Computed values

We ran r2SCAN+D3(BJ)+SOC on the neutral point defect Vac(N) (site 5 of 8) in ordered Sc0.375In0.375Ga0.25N (space group #8) (48-atom simulation cell, with respect to the elemental phases) (remark: doubtful: it includes the strain energy of another functional's geometry) and found that its energy of formation is 2.90 eV.
We ran PET-OMat-S (machine-learned potential) on ordered Hf0.5Zr1.5Co2Zn (space group #5) and found that its Hill shear modulus is 37.54 GPa, its Hill-averaged Young's modulus is 103.4 GPa, its frequency of the highest optical mode at Γ in the computed cell is 252.3 1/cm, its alloy formation enthalpy from the Immm parent compounds Hf2Co2Zn and Zr2Co2Zn is 0.869 meV atom⁻¹, its νH is 0.377 and its polycrystalline longitudinal sound velocity is 4.699 km s⁻¹.
When tin sesquiselenide (Sn2Se3) (space group #62) is calculated with HSE, the theoretical lowest direct bandgap is 1.048 eV.
When the point defect Cu(Cd) in ilmenite cadmium metastannate (space group #148) (1 in every 8 substituted) is calculated with GGA-PBEsol, the energy of substitution is 2.30 eV.